[the study of a defect in HSE06 (on r2SCAN+rVV10's structures)] AsTeI (space group P3m1), I vacancy: donor level below the CBM (HSE06) = 0.61 eV, defect acceptor charge transition level (CTL) relative to EV from the HSE06 hybrid functional = 0.82 eV, deepest defect level from the nearest band edge (HSE06) = 0.61 eV